Calculated properties

isolated system of one neutral zirconium atom and one neutral osmium atom, lowest electronic state found, head-on collision, by centre-of-mass energy | scalar-relativistic Hartree-Fock (remark: not checked against measurements) | turning-point distance for a collision energy of 300 eV 0.945 Å | turning-point distance for a collision energy of 1000 eV 0.712 Å | turning-point distance for a collision energy of 3000 eV 0.522 Å
m-HfO2, point defect Ru(Hf), net spin 3 μB at charge +1 and 2 μB at charge 0 | DD-r2SCAN (remark: such values missed their lab check) | vertical emission energy for recombination of a conduction band electron with the defect in charge state +1 3.51 eV | vertical photoionization energy for electron emission from charge state 0 5.18 eV
gas-phase dissociation HfF4(NH3)⁺ (in loosely held pieces) → HfF3(NH3) + F⁺ | ωB97M-V//ωB97X-D3(BJ) (remark: not checked against measurements) | dissociation energy at 0 K 13.96 eV
beta-Si3N4, point defect Au(Si), in the growth that favours it most, with chemical potentials relative to the elements of 0 eV for Au and -1.6 eV for Si | r2SCAN with HSE06 band edges (remark: not converged with the cell's size; an unsure finite-size correction; not checked against measurements) | defect formation energy of the -3 charge state for EF at the valence band edge 16.66 eV
Si on Ga's site with added H near the interface of amorphous HfO2 on amorphous InGa3Zn2O8, 3.0 Å into the amorphous InGa3Zn2O8 from interface 1 | DFT (r2SCAN) (remark: one site in one model; not checked against measurements) | hydrogen binding energy (positive when bound, relative to the free atom) for EF at the top of the valence band of amorphous InGa3Zn2O8 4.94 eV | E_bind of H (isolated-atom reference, positive = stable against loss of the atom), EF at mid-gap of amorphous InGa3Zn2O8 4.08 eV | binding energy Eb referenced to an isolated H atom, positive for a bound state, for the Fermi level at the conduction band minimum of amorphous InGa3Zn2O8 3.23 eV
reaction CH2NH* → CH2* + NH* on Si/Ti-terminated C54-TiSi2(131) (axes a < b < c) | optB88-vdW//rev-vdW-DF2 (remark: not checked against measurements) | ΔE_rxn (species adsorbed separately) -1.05 eV
clean molybdenum (110) surface, reaction [CH3O3S]* + Mo(CO)6 → [CH3O3S]Mo(CO)5* + CO at a full inhibitor layer of methanesulfonic acid (bound by MeSO3H → CH3SO3* + ½ H2; 5.9 per nm²), less one molecule per cell,, 1.54 nm² cell | r2SCAN+rVV10 (remark: the reference layer relaxed to a lower form) | TS bond length of the reacting Mo–O pair 3.02 Å | TS bond length of the reacting Mo–C pair 3.23 Å
H2O + Sc(OH)2(OScF(OH)(H2O))(H2O) → ScF(OH)2(H2O) + Sc(OH)3(H2O) in aqueous solution, undissociated molecules at 1 mol/L in pure water, no explicit solvent | PBE0-D3(BJ)/SMD//B3LYP-D4 (remark: checked against only a few measurements) | G(products) − G(reactants) at 25 °C 42.9 kJ/mol